{"compound": "Pt at the Σ5 symmetric tilt grain boundary with [001] tilt axis and (210) GB plane in bcc Mo", "system": "one solute atom per 0.89 nm²", "method": "RPBE", "remark": "only its sign in r2SCAN was checked against measurements; the fracture surfaces are metastable", "Rice-Wang change in the work of separation per solute atom (negative if embrittling) (solute at its most stable site on either fracture surface) [eV]": -0.74}
{"compound": "palladium segregated at the Cu(111)∥Ti(0001) coincidence interface", "system": "one solute atom per 0.66 nm², matched at 4:3 surface cells, rotated by 30°, Ti strained by -0.6% and -0.6%", "method": "PBEsol", "remark": "the same calculation in r2SCAN missed its lab check; an idealized interface, with no sites tried inside the Ti; the conductor would break within itself first", "Rice-Wang change in the work of separation per solute atom (negative if embrittling) (solute on the Ti fracture surface) [eV]": -0.31}
{"compound": "B replacing Si at the CoSi₂(111)/w-AlN(0001̄) coincidence interface (Si-terminated CoSi₂, N-terminated AlN)", "system": "one solute atom per 1.10 nm², matched at 9:13 surface cells, rotated by 13.9°, AlN strained by 0.7% and 0.7%", "method": "PBEsol", "remark": "the same calculation in r2SCAN missed its lab check; an idealized interface, with no sites tried inside the AlN; the conductor would break within itself first; includes a transfer of charge that parted faces wouldn't have", "Rice-Wang change in the work of separation per solute atom (negative if embrittling) (solute on the AlN fracture surface) [eV]": -3.29}
{"compound": "Ru on the Co site at the CSL interface between Si-terminated CoSi₂(111) and Ta-terminated TaN(0001) in the WC structure", "system": "one solute atom per 0.86 nm², matched at 7:12 surface cells, rotated by 10.9°, TaN strained by -2.2% and -2.2%", "method": "RPBE", "remark": "the same calculation in r2SCAN missed its lab check; an idealized interface, with no sites tried inside the TaN; the conductor would break within itself first", "Rice-Wang change in the work of separation per solute atom (negative if embrittling) (solute on the TaN fracture surface) [eV]": 1.40}